Computed values

According to DFT-r2SCAN, rock-salt SrO (Fm-3m) has a 1/α at 30.4 nm (TDDFT) of 21.9 nm, a 1/α at 58.4 nm (TDDFT) of 11.5 nm, a reflectance at a wavelength of 30.4 nm from time-dependent density functional theory of 2.04 % and a reflectance at a wavelength of 58.4 nm from time-dependent density functional theory of 4.19 %.